rMS-RPBEl predicts that the (100) face of Ca$_{2}$Ag$_{3}$In$_{2}$ (C2/m, No. 12) (5.1 Å thick) (remark: doubtful: it includes the strain energy of another functional's geometry) has a surface energy of 0.61 J/m2.
DFT (LDA) gives the (100) face of Rb$_{2}$SrSn$_{2}$Se$_{4}$ (C2/m, No. 12) (7.9 Å thick) (remark: doubtful: it includes the strain energy of another functional's geometry) a surface energy of 0.27 J/m2.
DFT-PBEsol gives the (11$\bar{2}$0) face of Ni$_{2}$AuInSb (P3m1, No. 156) (6.3 Å thick) a surface energy of 1.11 J/m2.
r2SCAN+D3(BJ) predicts that the (110) surface of Ba2LaRhO6 (Fm-3m) (6.0 Å film) has an ionization energy of 3.65 eV.
hybrid DFT (HSE06) predicts that an Ag-for-Ni substitution (Ag$_{Ni}$) in CuAl2-type Ta$_{2}$Ni (1-in-8 replacement) (remark: doubtful: it includes the strain energy of another functional's geometry) has a substitution energy of 2.45 eV.
DFT-PBEsol gives Zr substituting for W in WTi2VC4 (R-3m) (1 in 4) a density of states within about 0.4 eV of the Fermi level of 0.368 states/eV per atom.
DFT (LDA) gives ordered Ta$_{0.5}$Nb$_{1.5}$Ru (Amm2, No. 38) a volume of 15.9 Å³/atom.
DFT (r2SCAN) predicts that the (100) surface of SrAuZn3 (I4mm) (4.3 Å film) has a work function of 3.12 eV.
TPSS gives Zr$_{2}$Nb$_{3}$Fe (R$\bar{3}$m, No. 166) a density of states within about 0.4 eV of the Fermi level of 0.935 states/eV per atom.
optB88-vdW predicts that LiBa$_{4}$Bi$_{3}$O$_{12}$ (Im$\bar{3}$m, No. 229) (remark: doubtful: it includes the strain energy of another functional's geometry) has an energy of formation of -2.00 eV/atom.
WC predicts that A15 W$_{3}$Si has a density of states within about 0.4 eV of the Fermi level of 0.438 states/eV per atom.
DFT (LDA) predicts that the (100) face of Zn$_{2}$Ga$_{2}$Al$_{3}$ (C2/m, No. 12) (22.8 Å thick) has a density of states within about 0.2 eV of the Fermi level of 0.374 states/eV per atom.
HSEsol gives a neutral Sc-on-Y antisite in YScInN3 (Imm2) (30-atom cell) a calculated widest gap near the Fermi level of 2.212 eV and a calculated gap between filled and empty levels of 2.212 eV.
PBEsol+D3(BJ) predicts that a Ga-for-Sn substitution (Ga$_{Sn}$) in SnSi$_{5}$C$_{6}$ (P$\bar{4}$m2, No. 115) (1-in-4 replacement) (remark: doubtful: it includes the strain energy of another functional's geometry) has a substitution energy of -0.66 eV.
hybrid DFT (HSE06) gives the (11-20) surface of CaAlSiH (P3m1) (10.3 Å film) an electron affinity of 3.56 eV.
DFT (r2SCAN) gives the (11-20) surface of VW2CN2 (P-6m2) (8.5 Å film) a density of states within about 0.2 eV of the Fermi level of 0.430 states/eV per atom.
DFT (r2SCAN) gives a Br-for-B substitution (Br$_{B}$) in AlB2-type TiB$_{2}$ (P6/mmm, No. 191) (1-in-16 replacement) a substitution energy of 10.39 eV.
WC predicts that Ge$_{5}$Si (P2$_{1}$/m, No. 11) has a calculated smallest direct gap of 0.367 eV.
DFT (r2SCAN) predicts that Nb substituting for Mo in MoFeIr6 (P4/mmm) (1 in 4) (remark: not the ground state) has a substitution energy of -1.21 eV.
DFT (r2SCAN) predicts that K substituting for Sr in Sr2CoTaO6 (Fm-3m) (1 in 8) (remark: doubtful: the cells may be in different spin or electronic states, so their differences needn't come from the stated change) has a lattice constant a of 7.900 Å, a mean distance from the doped site to its 12 nearest neighbours of 2.848 Å and a change in volume per atom of 5.279 %.
DFT-PBEsol gives a Sb-for-Si substitution (Sb$_{Si}$) (5-fold site) in ordered BaAl$_{2}$Si$_{1.5}$Ge$_{0.5}$ (C222, No. 21) (1-in-9 replacement) a substitution energy of 0.06 eV.
DFT-PBEsol gives Co$_{2}$PdNi$_{4}$ (R3m, No. 160) an energy of formation of 0.06 eV/atom.
DFT (r2SCAN) predicts that BaSrGeAs$_{2}$ (P2$_{1}$, No. 4) has an onset of strong absorption (10 per μm) of 1.400 eV, a reflectance at 589 nm of 36.92 %, a refractive index at 589 nm of 3.620, an extinction coefficient at 589 nm of 1.270, a refractive index at 193 nm of 1.420 and an extinction coefficient at 193 nm of 1.954.
SevenNet-l3i5+D3(BJ) (machine-learned potential) predicts that In$_{2}$Se$_{5}$ (C2/m, No. 12) has a bulk modulus of 20 GPa.